orthorhombic Mg₃Rh₂Au [Cmmm, No. 65], constrained to the Mg₃Rh₂Ni lattice by r2SCAN+rVV10 → DOS near E_F (about ±0.2 eV) 0.207 states/eV per atom
orthorhombic Sr₂Au₂ZnSi₅ [Amm2, No. 38], uniaxial [100] strain of -1% by r2SCAN meta-GGA → DOS near E_F (about ±0.2 eV) 0.349 states/eV per atom, strain-induced change in total energy 0.516 meV/atom, uniaxial stress (tension positive) -0.713 GPa
cubic Ga₄Sb₃P [P-43m, No. 215], uniaxial [111] strain of -3% by AM05+SOC → DOS near E_F (about ±0.2 eV) 0.036 states/eV per atom
hexagonal NiCu₂ [P-62m, No. 189] by r2SCAN meta-GGA → DOS near E_F (about ±0.2 eV) 0.593 states/eV per atom
tetragonal Ge₃Sn [P-4m2, No. 115] by optB88-vdW → DOS near E_F (about ±0.2 eV) 0.084 states/eV per atom
monoclinic YScAg₄ [C2/m, No. 12] by r2SCAN meta-GGA → DOS near E_F (about ±0.2 eV) 0.381 states/eV per atom
1T-PdSe₂ [P-3m1, No. 164] by DFT (PBEsol) → DOS near E_F (about ±0.2 eV) 0.414 states/eV per atom
tetragonal SrMgSi [P4₂/mmc, No. 131] by r2SCAN meta-GGA → DOS near E_F (about ±0.2 eV) 0.164 states/eV per atom
hexagonal AuCu [P-6m2, No. 187] by PBEsol+SOC → DOS near E_F (about ±0.2 eV) 0.317 states/eV per atom
tetragonal In₂SbTe [P4/mmm, No. 123] by HSE06 hybrid DFT → DOS near E_F (about ±0.2 eV) 0.288 states/eV per atom, mean Fermi velocity ⟨v_F⟩ 10.65 10⁵ m/s, polycrystalline shear modulus in the Voigt-Reuss-Hill approximation 26.37 GPa, VRH Young's modulus 67.82 GPa, elastic stiffness constant C11 82.12 GPa, elastic stiffness constant C12 51.39 GPa
orthorhombic BaAuSn [Imm2, No. 44] by rev-vdW-DF2 → DOS near E_F (about ±0.2 eV) 0.376 states/eV per atom
tetragonal TiCo₂Al₂ [I4/mmm, No. 139] by DFT (PBEsol) → DOS near E_F (about ±0.2 eV) 0.829 states/eV per atom, spin polarization around the Fermi energy -17.26 %, polycrystalline shear modulus in the Voigt-Reuss-Hill approximation 77.02 GPa, VRH Young's modulus 197.8 GPa, elastic stiffness constant C11 240.4 GPa, elastic stiffness constant C12 81.60 GPa
hexagonal TiReSi [P-62m, No. 189] by BLYP → DOS near E_F (about ±0.2 eV) 0.266 states/eV per atom
Mo2Ge [P4/nmm] by vdW-DF2 → DOS near E_F (about ±0.2 eV) 0.962 states/eV per atom
tetragonal YCu₂GeSi [I4mm, No. 107] by DFT-LDA → DOS near E_F (about ±0.2 eV) 0.233 states/eV per atom
orthorhombic Hf₃B₄ [Immm, No. 71] by HSE06 hybrid DFT → DOS near E_F (about ±0.2 eV) 0.210 states/eV per atom